formula, symmetry, theory, remark, heat of formation [eV per atom]
La₂Co₄GeSb₃, P4̄m2, DFT-LDA, doubtful: it includes the strain energy of another functional's geometry, -0.6